DFT results

With HSE06+D3(BJ), we obtain for a tantalum atom occupying a niobium lattice site in NbZr3Te8 (#166) (substitution level 1/4) a DOS within ~0.4 eV of EF of 0.339 states/eV per atom.
Calculations on a titanium atom occupying a scandium lattice site (next to 3 As, 3 Ga and 2 Sc) in Ga3Sc10As3 (#189) (5% Ti doping) with HISS (remark: doubtful: the average over energy may be far from the value at the Fermi level itself, and can even change the other way) yield a DOS within ~0.4 eV of EF of 0.417 states/eV per atom.
With DFT-PBEsol, we obtain for Co2Ti5 (#15) (remark: doubtful: it relaxed to a cell whose proportions differ from the given one's by over 8%) a DOS within ~0.4 eV of EF of 1.101 states/eV per atom.
With DFT-r2SCAN, we obtain for ZnCa2SrN (#47) a DOS within ~0.4 eV of EF of 0.651 states/eV per atom.
With DFT-PBEsol, we obtain for a neutral Cu-on-Ti antisite (next to 8 Al and 4 Ti) in Ti5Cu2Al3 (P-1) (30-atom cell) a DOS within ~0.4 eV of EF of 0.891 states/eV per atom.
Calculations on a neutral rhodium-on-iron antisite in PdRhFe2 (#123) (calculated in a cell of 32 atoms) with DFT-r2SCAN yield a DOS within ~0.4 eV of EF of 0.638 states/eV per atom, a spin polarization near the Fermi level of 0.68 %, a total magnetic moment per cell of 3.18 μ_B and a maximum spin magnetic moment on a single atom of 3.449 μ_B.
With DFT-HSE06, we obtain for a neutral O vacancy (next to 2 Ru) in RuWO5 (Pmma) (28-atom cell) a DOS within ~0.4 eV of EF of 0.225 states/eV per atom.
With BEEF-vdW, we obtain for χ-Co3W a DOS within ~0.4 eV of EF of 0.833 states/eV per atom, a spin polarization near the Fermi level of -7.67 % and a maximum spin magnetic moment on a single atom of 0.389 μ_B.